## AgCuZn2 (I4/mmm, no. 139)
PBEsol results
V/N: 14 Å^3/atom

## Na4Be4AsP3 (Imm2, no. 44)
LDA results
V/N: 17 Å^3/atom

## TaCu2Al (Cmmm, no. 65)
PBEsol results
V/N: 14 Å^3/atom

## SnGeSeTe (R3m, no. 160), (0001)-plane biaxial strain: +1.5%
PET-OMAD-S (machine-learned potential) results
V/N: 27 Å^3/atom